First-principles data

CsRbAu2O4 [Amm2], pressurized to 3 GPa by WC => theoretical band gap 1.54 eV